Computed values

| Formula | Space group | Case | Theory | Remark | Number of singly occupied orbitals in the +2 charge state | Number of singly occupied orbitals in the +1 charge state | Number of singly occupied orbitals in the 0 charge state |
|---|---|---|---|---|---|---|---|
| YP5O14 | C2/c | O vacancy, site 8f at 0.08 0.07 0.09 | r2SCAN with HSE06 band edges | further charges may be stable | 0.00 | 1 | 0.00 |